Simulation summary

[DFT-LDA] stannite Cu2ZnGeSe4 (space group I-42m), Sb substituting for Ge, 1 in 4 (remark: doubtful: it includes the strain energy of another functional's geometry): substitution energy = 1.07 eV